DFT results

Interstitial Mg in rutile GeO2 (in the q = +2 charge state) was studied in r²SCAN, where its on-site force constant of Mg along the softest direction equals 8.1 eV/Å², its middle eigenvalue of the on-site force-constant matrix of Mg equals 18.9 eV/Å² and its on-site force constant of Mg along the stiffest direction equals 40.7 eV/Å². Within r²SCAN, interstitial Mg in α-Ga2O3 (space group R-3c) (charge +2) is found to have an on-site force constant of Mg along the softest direction of 14.0 eV/Å², a middle eigenvalue of the on-site force-constant matrix of Mg of 14.0 eV/Å² and an on-site force constant of Mg along the stiffest direction of 28.0 eV/Å².